Task: estimate the r2SCAN + spin-orbit coupling result for ZnHfO3 (space group R-3c).
Answer: bandgap (r2SCAN, SOC included) 4.11 eV

Q: What does r2SCAN + spin-orbit coupling give for Rb2NaAgBr4 (space group Imma)?
A: The bandgap (r2SCAN, SOC included) is 3.15 eV.

Q: What does r2SCAN + spin-orbit coupling give for Rb2BeTe2 (space group Ibam)?
A: The bandgap (r2SCAN, SOC included) is 2.77 eV.

Task: estimate the r2SCAN + spin-orbit coupling result for C10H18Cl2O2 (space group P21).
Answer: bandgap (r2SCAN, SOC included) 5.23 eV

Task: estimate the r2SCAN + spin-orbit coupling result for Sr2Zn(BO3)2 (space group C2/m).
Answer: bandgap (r2SCAN, SOC included) 4.63 eV

Task: estimate the r2SCAN + spin-orbit coupling result for Rb2HfSe3 (space group Cmcm).
Answer: bandgap (r2SCAN, SOC included) 1.81 eV

Q: What does r2SCAN + spin-orbit coupling give for C9H9Cl3 (space group P-1)?
A: The bandgap (r2SCAN, SOC included) is 4.17 eV.

Task: estimate the r2SCAN + spin-orbit coupling result for K3CoRh2Se6 (space group C2/m).
Answer: bandgap (r2SCAN, SOC included) 1.01 eV

Task: estimate the r2SCAN + spin-orbit coupling result for BaGa2Se2S2 (space group Cccm).
Answer: bandgap (r2SCAN, SOC included) 2.50 eV

Q: What does r2SCAN + spin-orbit coupling give for AlSO2Cl3 (space group P-1)?
A: The bandgap (r2SCAN, SOC included) is 4.36 eV.

Task: estimate the r2SCAN + spin-orbit coupling result for CuHgSI (space group Pna21).
Answer: bandgap (r2SCAN, SOC included) 0.95 eV

Q: What does r2SCAN + spin-orbit coupling give for K4CdV5O15Cl (space group P4)?
A: The bandgap (r2SCAN, SOC included) is 2.42 eV.

Q: What does r2SCAN + spin-orbit coupling give for Cd(BF4)I (space group C2/m)?
A: The bandgap (r2SCAN, SOC included) is 3.36 eV.

Task: estimate the r2SCAN + spin-orbit coupling result for Li3Bi2ScS6 (space group C2/m).
Answer: bandgap (r2SCAN, SOC included) 1.53 eV

Q: What does r2SCAN + spin-orbit coupling give for C5H5O3N (space group P-1)?
A: The bandgap (r2SCAN, SOC included) is 3.66 eV.

Task: estimate the r2SCAN + spin-orbit coupling result for Be(NH3)4Cl2 (space group Pna21).
Answer: bandgap (r2SCAN, SOC included) 5.45 eV